With PET-MAD-S 1.6 (machine-learned potential), we obtain for hexagonal tantalum niobium nitride (TaNbN2) (No. 174) a lowest optical-branch frequency at the BZ center (negative for an imaginary mode) of 151.1 cm^-1.
With DFT-PBEsol, we obtain for hexagonal calcium copper phosphide (CaCuP) (No. 194) (uniaxial strain ∥ [0001]: -3%) a lowest optical-branch frequency at the BZ center (negative for an imaginary mode) of 110.1 cm^-1.
Calculations on monoclinic SnSiO4 (No. 3) with SevenNet-0 (machine-learned potential) yield a lowest optical-branch frequency at the BZ center (negative for an imaginary mode) of 39.33 cm^-1.
Calculations on β-LiAl (Fd-3m) (+1.5% biaxial strain in the (001) plane) with DFT (r2SCAN) yield a lowest optical-branch frequency at the BZ center (negative for an imaginary mode) of 262.3 cm^-1.
Calculations on tetragonal barium aluminum titanium oxide (BaAl2TiO6) (No. 121) with MACE-MPA-0+D3(BJ) (machine-learned potential) yield a lowest optical-branch frequency at the BZ center (negative for an imaginary mode) of -275.7 cm^-1.
Calculations on rutile SnO2 (uniaxial strain ∥ [001]: -0.75%) with revPBE yield a lowest optical-branch frequency at the BZ center (negative for an imaginary mode) of 57.93 cm^-1.
Calculations on Co2AgCu (P-6m2) with SevenNet-0 (machine-learned potential) yield a lowest optical-branch frequency at the BZ center (negative for an imaginary mode) of 52.96 cm^-1.
With DFT-PBE, we obtain for hexagonal zirconium telluride (ZrTe) (No. 187) (+1.5% (0001) biaxial strain, out-of-plane dimension fixed) a lowest optical-branch frequency at the BZ center (negative for an imaginary mode) of 187.5 cm^-1.
With rVV10, we obtain for CuAl (P-6m2) a lowest optical-branch frequency at the BZ center (negative for an imaginary mode) of 169.5 cm^-1.
Calculations on orthorhombic TiSrO2Se (No. 25) (at p = 5 GPa) with DFT (LDA) yield a lowest optical-branch frequency at the BZ center (negative for an imaginary mode) of -124.2 cm^-1.
With DFT-PBE, we obtain for tetragonal HfTiCN (No. 123) (-2% isotropic strain within the (001) plane) a lowest optical-branch frequency at the BZ center (negative for an imaginary mode) of 225.3 cm^-1.
Calculations on CdI2-type SnSe2 with PBE+D3(BJ) yield a lowest optical-branch frequency at the BZ center (negative for an imaginary mode) of 124.3 cm^-1.
With PET-OMat-S (machine-learned potential), we obtain for rhombohedral In5Sb3Bi2 (No. 160) a lowest optical-branch frequency at the BZ center (negative for an imaginary mode) of 12.96 cm^-1.
Calculations on α′-FeCo (-1% isotropic strain within the (001) plane) with SevenNet-l3i5 (machine-learned potential) yield a lowest optical-branch frequency at the BZ center (negative for an imaginary mode) of 175.0 cm^-1.
With PBE+D3, we obtain for cubic K3Sb (at p = 3 GPa) a lowest optical-branch frequency at the BZ center (negative for an imaginary mode) of 85.74 cm^-1.
Calculations on cubic barium strontium titanium oxide (BaSrTi2O6) (No. 225) (uniaxial strain ∥ [111]: -3%) with CHGNet 0.3.0 (machine-learned potential) yield a lowest optical-branch frequency at the BZ center (negative for an imaginary mode) of -147.2 cm^-1.
Calculations on Ruddlesden-Popper SnBa2O4 (-1.5% isotropic strain within the (001) plane) with DFT-PBEsol yield a lowest optical-branch frequency at the BZ center (negative for an imaginary mode) of 94.34 cm^-1.
With SevenNet-0 (machine-learned potential), we obtain for TaMnMoP3 (R3) a lowest optical-branch frequency at the BZ center (negative for an imaginary mode) of 97.48 cm^-1.
Calculations on cubic CaCsCl3 with DFT (r2SCAN) yield a lowest optical-branch frequency at the BZ center (negative for an imaginary mode) of 50.00 cm^-1.
Calculations on cadmium telluride (CdTe) (-0.75% isotropic strain within the (001) plane) with DFT-PBEsol yield a lowest optical-branch frequency at the BZ center (negative for an imaginary mode) of 143.6 cm^-1.
With PBE+D3(BJ), we obtain for trigonal GeSSe (No. 156) a lowest optical-branch frequency at the BZ center (negative for an imaginary mode) of 139.9 cm^-1.
With SevenNet-l3i5 (machine-learned potential), we obtain for tetragonal Na2K2OI2 (No. 139) a lowest optical-branch frequency at the BZ center (negative for an imaginary mode) of 11.92 cm^-1.
Calculations on tetragonal tin silicide (SnSi3) (No. 115) (-1% isotropic strain within the (110) plane) with DFT-PBE yield a lowest optical-branch frequency at the BZ center (negative for an imaginary mode) of 94.78 cm^-1.
Calculations on WTiMo2S8 (P-6m2) with GFN1-xTB (tight binding) (remark: doubtful: it relaxed to a cell whose proportions differ from the given one's by over 8%) yield a lowest optical-branch frequency at the BZ center (negative for an imaginary mode) of 12.79 cm^-1.